DFT results

non-crystalline InGaZnO$_{4}$ formed by cooling at 270 kelvin per picosecond, Zn atom (neighbours O at 1.94, 2.01 and 2.13 Å; H at 1.66 Å; nearest metal In at 3.02 Å; 1.48 Å from the defect) at an O vacancy holding one H (charge -1; as H on metal; the missing O was bonded to 1 In, 1 Ga and 1 Zn; nearest metals Zn at 1.5 Å, Ga at 2.0 Å, In at 2.8 Å, In at 3.2 Å and Ga at 3.3 Å) by LAK on r2SCAN geometries (remark: such values missed their lab check; a learned potential made the glass; it may ionize in a larger cell; metals trap two of the electrons, and in HSE06 such forms are almost never as stable as charge +1) => ⁶⁷Zn quadrupolar coupling constant C_Q 24.8 MHz, quadrupolar asymmetry parameter η$_{Q}$ 0.43
a-InGaZnO (In:Ga:Zn = 2:2:1), O atom (bonded to 1 In, 1 Ga and 2 Zn; 3.77 Å from the defect) at interstitial H (charge +1; as a hydroxyl; nearest metals Zn at 2.4 Å, Zn at 2.6 Å, In at 2.7 Å, In at 2.7 Å and In at 2.8 Å) by r2SCAN meta-GGA (remark: not checked against measurements; a learned potential made the glass; without the cell's charged background, about 0.2 eV higher per unit of positive charge; with the core hole its sign may differ) => O 1s BE shift (initial state only) vs. mean O BE of the defect-free film -0.04 eV, defect-induced initial-state shift in the O 1s binding energy of the same atom 0.20 eV
Ru(0001), with a quarter layer of O in hcp hollows (2×2), O atom (bonded to O, and to 2 Ru of the surface) of intact adsorbed O2, coverage 0.99 per nm² by RPBE ΔSCF on r2SCAN+rVV10 geometries (remark: at best metastable, as a reacted form is lower) => O 1s binding energy (referenced to the Fermi level, calibrated to one measured line) 531.24 eV
HfO$_{2}$($\bar{1}$11) (monoclinic, clean surface), surface Hf atom (bonded to 6 O, and to Cl of the adsorbate; 1.4 Å below the adsorbate-free surface's top heavy atom; one of 3 alike) beside the adsorbed product of the step HfCl4 → HfCl3* + Cl*, coverage 0.76 per nm² by r2SCAN ΔSCF on r2SCAN+rVV10 geometries (remark: its lab check passed, but had no case like this; the product may have lower forms; less sure for a transition metal in a compound) => binding energy offset of the hafnium 4f7/2 photoemission peak from the substrate's own peak 0.09 eV, initial-state part of BE(Hf 4f7/2) − BE(substrate Hf 4f7/2) 0.07 eV, Hf 4f7/2 core-level shift from the substrate line (final-state part only) 0.02 eV
initially bare Ir(111), after adsorbing 11.8 S per nm², removal of one surface atom as Ir(g), 0.76 nm² cell by r2SCAN+rVV10 (remark: not checked against measurements; a rebuilt layer, which a real surface needn't reach; an upper bound) => lowest removal energy found among the sites, with any ligands supplied by the surface 8.51 eV
aqueous conversion of [Co(C3H4N2)(H2O)5]²⁺ (octahedral, quartet, ligand bound by 1 ring N, protonated at ring N) to [Co(C3H4N2)(H2O)4]²⁺ (trigonal bipyramidal, quartet, ligand bound by 1 ring N, protonated at ring N), balanced by liquid water; ligand, in any protonation state: imidazole by r2SCAN-D4/SMD//B3LYP-D4 with no outer waters (remark: not checked against measurements) => standard Gibbs free energy change at 25 °C 22.6 kJ mol⁻¹
amorphous In2O3, O atom (bonded to 4 In; 2.96 Å from the defect) at interstitial H (charge -1; as H on metal; nearest metals In at 1.7 Å, In at 2.0 Å, In at 3.0 Å, In at 3.1 Å and In at 3.1 Å) by LAK on r2SCAN geometries (remark: such values missed their lab check; a learned potential made the glass; usually not the lowest form at this charge; includes a lasting rearrangement of the glass) => C_Q (e²qQ/h) of ¹⁷O -2.04 MHz
adsorbate-free cubic-phase TaN(100) with structural distortion, surface Ta atom (bonded to 5 N, and to C of the adsorbate; 0.7 Å below the adsorbate-free surface's top heavy atom) beside reacted hexafluorobutadiene (split into C4F2 (on N and Ta) and 4 × F (on Ta)), coverage 0.65 per nm² by r2SCAN ΔSCF on r2SCAN+rVV10 geometries (remark: its lab check passed, but had no case like this; the thin slab distorts; the surface is metastable, as it has a lower form; the slab is probably too thin, so it may be 0.4 eV off; other products may be lower) => binding energy offset of the tantalum 4f7/2 photoemission peak from the substrate's own peak -0.64 eV, initial-state part of BE(Ta 4f7/2) − BE(substrate Ta 4f7/2) -0.91 eV, Ta 4f7/2 core-level shift from the substrate line (final-state part only) 0.27 eV
gaseous Sb(OH)2 by ωB97M-V//PBE0-D3(BJ) => ground-state 2S+1 2
gas-phase reaction WF6 + cyclo[NHSiH2NHSiH2] → W(NHSiH2NHSiH2F)F5, second reactant: a molecular model of a silazane ring of two Si; surface modeled: silicon nitride by r2SCAN-D4//ωB97X-D3(BJ) (remark: not checked against measurements; a structure keeps a stray imaginary mode) => activation enthalpy at 298 K relative to the separated reactants on the singlet surface -3.6 kJ mol⁻¹
amorphous SiO2 with 4.1 OH per nm², (2,4-dimethylpentadienyl)(ethylcyclopentadienyl)ruthenium adsorbed on a full inhibitor layer of acetic acid (bound by AcOH + OH* → C2H3O2* + H2O; 3.4 per nm²), less one molecule per cell,, 1.45 nm² cell by rev-vdW-DF2//r2SCAN+rVV10 (remark: not checked against measurements; one patch of a glass that a learned potential made; the slab has a lower form) => molecular ΔE$_{ads}$ (negative for binding) -0.71 eV
pristine TiN (100) facet, C atom (bonded to 2 H, N and C; one of 2 alike) of intact adsorbed trimethyl(pyrrolidino)silane, coverage 0.86 per nm² by r2SCAN ΔSCF on r2SCAN+rVV10 geometries (remark: its lab check passed, but had no case like this; the hole is probably overscreened in this small cell) => C 1s binding energy (referenced to the Fermi level, calibrated to one measured line) 287.16 eV
amorphous In-Ga-Zn oxide (In:Ga:Zn = 1:2:1), O atom (bonded to 1 In, 1 Ga and 1 Zn; 3.81 Å from the defect) at an O vacancy holding one H (charge +1; as H on metal; the missing O was bonded to 1 In and 2 Ga; nearest metals Ga at 1.8 Å, In at 1.9 Å, Ga at 2.2 Å, Ga at 3.6 Å and Ga at 3.7 Å) by LAK on r2SCAN geometries (remark: such values missed their lab check; a learned potential made the glass; includes a lasting rearrangement of the glass) => C_Q (e²qQ/h) of ¹⁷O 5.16 MHz
O-vacancy defect near the interface of an amorphous Al$_{2}$O$_{3}$ film on amorphous InGaZnO$_{4}$, 0.7 Å into the amorphous InGaZnO4 from interface 2, at a site bonded to 1 Al + 1 Ga + 1 In, Fermi level at the VBM of amorphous InGaZnO4, against O2 molecules by HISS (remark: one site in one model; not converged with the cell's size; a lower structure may be missing; not checked against measurements) => defect formation energy E$_{f}$ for q = +2 -2.14 eV
amorphous SiOCN (hydrogen content 11 at.%, cell composition Si$_{40}$O$_{40}$N$_{18}$C$_{10}$H$_{14}$), reaction Si-O + NH3 → Si-NH2 + H-O of one molecule with one Si-O bond, at one 1.62 Å bond picked as typical, with the attacked Si bonded to 3 O and 1 N, and the leaving O to 2 Si at an angle of 120° to the bond by PBE0-D3(BJ) on r2SCAN+rVV10 geometries (remark: not checked against measurements; the glass is a bond-switching model) => pre-reaction complex (PRC) formation energy from the free gas molecule and the empty glass host -0.62 eV
Ge(111) surface with each topmost Ge atom bonded to one F atom, etch step (*Ge)2GeF2 + HF(g) → (*Ge)GeF3 + *GeH (HF breaking the Ge-Ge back bond; once the site has reacted with 1 F2), 1.25 nm² cell by transition-state theory on r2SCAN+rVV10 (remark: this method missed its lab check on barriers; an adsorbed atom starts beneath the surface; other bonds change too) => log10 of the rate of passage through the TS in s⁻¹ per free site from the gas-phase reactant at 1 Torr and 25 °C -12.5, log10 of the rate of passage through the TS in s⁻¹ per free site from the gas-phase reactant at 1 Torr and 250 °C -5.5, log10 of the rate of passage through the TS in s⁻¹ per free site from the gas-phase reactant at 1 Torr and 600 °C -1.6, log₁₀[k(25 °C)/s⁻¹] for reaction from the adsorbed complex -8.9, log₁₀[k(250 °C)/s⁻¹] for reaction from the adsorbed complex 0.6, log₁₀[k(600 °C)/s⁻¹] for reaction from the adsorbed complex 5.7
the gas-phase dissociative ionization e⁻ + AlF3(py) → AlF3 + pyridine⁺ + 2 e⁻, py: pyridine by r2SCAN-D4//ωB97X-D3(BJ) (remark: not checked against measurements) => thermochemical reaction threshold ΔE(0 K) 10.71 eV
amorphous indium gallium zinc oxide (In:Ga:Zn = 1:4:1 in atomic ratio) with interstitial hydrogen by r2SCAN meta-GGA (remark: a learned potential made the glass; not checked against measurements; the RPA puts such levels lower in energy; some of its traps are shallow in r2SCAN, and may ionise in a larger cell) => transition energy E(+1/-1), standard deviation over sites 0.17 eV, σ[ε(+1/-1)] over sites, any downhill hops included for each charge state 0.15 eV
Al (Fm$\bar{3}$m), (111) ESF by PBEsol on r2SCAN geometries (remark: not checked against measurements) => planar fault energy 120 mJ/m²
gallium zinc oxide (amorphous, 1 Ga per 5 Zn), Ga atom (bonded to 4 O at 1.83 to 1.90 Å) (the higher in coupling of 2 such), defect-free, quenched sample 2 by r2SCAN with semicore states (remark: such values missed their lab check; a learned potential made the glass) => ⁷¹Ga quadrupole coupling C_Q (eQV_zz/h) 11.4 MHz
gas-phase dissociation Ni(OH)(acac) → Ni(acac) + OH, acac: acetylacetonato by r2SCAN-D4//ωB97X-D3(BJ) (remark: not checked against measurements) => D_0 3.70 eV
a free-standing (111) film of 5 cation layers cut from monoclinic (P21/c) ZrO2, with 6 H2O taken up on each face per 49 Å² cell by PBEsol on r2SCAN+rVV10 geometries (remark: not checked against measurements; some molecules are loosely bound and turn easily; sensitive to the arrangement of H) => absolute vacuum-level difference between the two surfaces 0.01 eV
additional O atom in a-MoN, mean over cells, without zero-point energy by PBEsol on rescaled r2SCAN geometries (remark: not checked against measurements; a most stable site has a host atom moved to another place, and a lower one may have been missed; an unconverged hop may be higher; leaves out a cell with no converged saddle; for H in metallic glasses such barriers are mostly above the measured ones; a learned potential made the glass) => diffusion energy barrier 2.42 eV
cluster of 3 Cu atoms on freestanding single-layer MoS$_{2}$ with one S vacancy per 16 top-layer S sites, lowest heaped or upright form by r2SCAN+rVV10 => minimum Cu–Cu distance within the cluster 2.29 Å, distance to the nearest surface S atom 2.24 Å, Q$_{Bader}$ of the cluster 0.33 e, Hirshfeld net spin population N↑ − N↓ of the cluster 0.1 μB, metal–support adhesion energy of the whole cluster, with the free cluster held in its adsorbed shape (positive if bound) 4.88 eV
amorphous Al$_{2}$O$_{3}$ with 7.2 OH/nm², reaction O-H* + MoO2Cl2 → O-MoO2Cl* + HCl at a full inhibitor layer of hexamethyldisilazane (bound by SiMe3(NHSiMe3) + H* → SiC3H9* + SiC3H11N; 2.7 per nm²), less one molecule per cell,, 1.11 nm² cell, gas at 10 Pa by transition-state theory on ωB97M-V//r2SCAN+rVV10 (remark: not checked against measurements; one patch of a glass that a learned potential made; the slab has a lower form; with estimated vibrations) => log10 of the net rate per site in s⁻¹ at 250 °C, ignoring competing reactions -0.9, log10 of the net rate per site in s⁻¹ at 400 °C, ignoring competing reactions -0.8, log10 of the net rate per site in s⁻¹ at 550 °C, ignoring competing reactions -0.8
a-InGaZnO (In:Ga:Zn = 1:1:4), O atom (bonded to 1 In, 1 Ga and 2 Zn; 3.45 Å from the defect) at interstitial H (charge -1; as H on metal; nearest metals Ga at 1.5 Å, Ga at 2.3 Å, Zn at 2.5 Å, Zn at 3.0 Å and Ga at 3.1 Å) by HSE06 on r2SCAN geometries (remark: such values missed their lab check; a learned potential made the glass; usually not the lowest form at this charge) => C_Q (e²qQ/h) of ¹⁷O 2.47 MHz
MgO, H$_\text{i}$-H$_\text{i}$ associate, charge 0, C3v symmetry, local vibrational mode: the 3rd highest of 4, mainly a rattling of the whole H2 molecule, 2-fold degenerate by RPBE at r2SCAN's lattice (remark: the structure may be metastable in r2SCAN; the structure changed as it relaxed) => harmonic wavenumber for a supercell of 78 lattice sites with single-k-point sampling 1139 cm⁻¹
the gas-phase dissociation MoCl(NH2) → MoCl + NH2 by CCSD(T)//ωB97X-D3(BJ) (remark: not checked against measurements) => D_0 3.45 eV
SiC (4H polytype, (0001) surface, one OH bound to each top Si), reaction O-H* + RuO4 → O-RuO3(OH)*, 0.98 nm² cell by optB88-vdW//r2SCAN+rVV10 (remark: r2SCAN+rVV10 missed its lab check on barriers; a higher saddle may lie on the way; on the hexagonally stacked one of this polytype's two terraces; the path was followed in a higher electronic state) => TS energy relative to separated reactants 1.02 eV
wurtzite GaN (P63mc), Mg on Ga's site next to a vacancy of N, charge 0, atom: Ga with 3 N at 1.95 Å, 1.9 Å from the defect by r2SCAN ΔSCF (remark: such values missed their lab check, which had only other elements) => Ga 2p core-level shift relative to the perfect crystal 0.23 eV, initial-state contribution to the Ga 2p core-level shift relative to the perfect crystal 0.59 eV, final-state term of the Ga 2p CLS (referenced to the defect-free bulk) -0.36 eV
2×1 reconstruction of the clean Si(001) surface, reaction Ge (adatom) + Si (top layer) → Ge (top layer) + Si (adatom) (an adatom's exchange into the top layer), 2.36 nm² cell by rev-vdW-DF2//r2SCAN+rVV10 (remark: not checked against measurements; a bare dimer is flat rather than buckled in some state) => energy of reaction 0.54 eV, ΔE to the best-site product found 0.32 eV
a-InGaZnO (In:Ga:Zn = 1:3:2), Ga atom (bonded to 4 O; 3.21 Å from the defect) at an O vacancy holding two H (charge +2; as one H on metal and a hydroxyl; the missing O was bonded to 2 Ga and 1 Zn; nearest metals Ga at 1.7 Å, Zn at 1.9 Å, Ga at 2.5 Å, Ga at 3.1 Å and In at 3.5 Å) by r2SCAN meta-GGA (remark: such values missed their lab check; a learned potential made the glass; the sign means little, as η is near 1) => ⁷¹Ga quadrupole coupling C_Q (eQV_zz/h) 18.2 MHz, quadrupolar asymmetry parameter η$_{Q}$ 1